Calculations on a complex of a chlorine atom occupying an oxygen lattice site and fluorine in an interstitial position in m-ZrO2 (charge state +2, at the O site coordinated by 3 Zr at 2.05–2.16 Å) with r2SCAN meta-GGA yield a q_Bader(Zr) for one atom 2.1 Å from the defect center of 2.62 e, a q_Bader(O) for one atom 2.2 Å from the defect center of -1.16 e, a q_Bader(Zr) for one atom 2.3 Å from the defect center of 2.68 e, a q_Bader(O) for one atom 2.5 Å from the defect center of -1.00 e, a q_Bader(O) for one atom 2.6 Å from the defect center of -1.34 e and a q_Bader(O) for one atom 2.7 Å from the defect center of -1.30 e.